WSi2 (I4/mmm), randomly placed Si vacancies, 12.2 per 100 lattice sites, or 18% of the Si sites / LDA on PBEsol geometries (remark: a cell changed shape, which a film might not allow) / DOS at E_F: 0.46 states/(eV atom)
Al3Sc (scandium trialuminide) (Pm-3m), random substitution of scandium by aluminum, Sc-site fraction 12%, overall site fraction 2.9/100 / LDA on PBEsol geometries / DOS at E_F: 0.38 states/(eV atom)